rhombohedral Bi$_{10}$Se$_{3}$ (space group R-3m, No. 166), (0001) facet | r²SCAN+D4 | surface energy 0.2 J/m²
monoclinic NaNi$_{2}$CoO$_{6}$ (space group C2/m, No. 12) | r²SCAN+U+rVV10 | volume 11 Å³ per atom
Cu2NiGe (space group P-3m1), (20-21) surface | r2SCAN | work function 4.8 eV
CrTa2Re2O15 (space group C2), (001) surface, no spin | r²SCAN+rVV10 | surface energy 0.2 J/m²
tetragonal Na$_{5}$Sr$_{5}$Sm$_{6}$SbS$_{15}$ (space group I-4m2, No. 119) | HSE06 (remark: 4f levels left out) | calculated band gap 2.1 eV
trigonal Mg$_{3}$W$_{4}$Se$_{8}$Br$_{6}$ (space group P312, No. 149) | r²SCAN+rVV10 | formation energy -1.1 eV per atom
Mg3Hf4N8 (space group R-3m) | r2SCAN | bulk modulus 167 GPa
orthorhombic CoAl$_{3}$ (space group Cmcm, No. 63), spin-unpolarized | r2SCAN | formation energy -0.3 eV per atom [expt.: CoAl3 (phase not stated): formation enthalpy = -36.4 kcal/mol (298 K)]